Calculations on the neutral complex [Mg(C6H6O7)(H2O)3] in water (octahedral, singlet, ligand bound by 1 alcohol OH and 2 carboxyl O, protonated at carboxyl O and coordinated alcohol O; ligand, in any protonation state: citrate) with B3LYP-D4/C-PCM with 12 explicit outer waters yield a mean Mg–O_carboxyl distance of 2.064 Å, an average magnesium–alcohol OH bond length of 2.158 Å, a mean Mg–O(water) bond distance of 2.086 Å, a number of hydrogen bonds accepted from the solute by outer-shell water molecules of 7 and a no. of H-bonds accepted from outer H₂O of 7.